Calculated properties

monoclinic W₂Mo₂SeTe₇ (Pm), (001) in-plane biaxial strain of +2% by optB88-vdW → density of states N(E) averaged over approximately EF ± 0.4 eV 0.364 states/eV per atom
Ag2Cu2PF (P4mm), at 10 GPa by PBE → density of states N(E) averaged over approximately EF ± 0.2 eV 0.236 states/eV per atom
SnYSbTe₄, 2D form, at the lattice parameters of SnBiSbTe₄ by revTPSS → hole conductivity effective mass (directional harmonic mean) 0.233 m0
3C-GaP, +1.5% [110]/[001] shear strain by PBE+D3(BJ) → hole conductivity effective mass (directional harmonic mean) 0.226 m0, strain-induced change in total energy 0.893 meV/atom, shearing stress (τ) 1.022 GPa; vs experimental value: unstrained GaP (F-43m): hole mass = 0.5 m_e (mean value)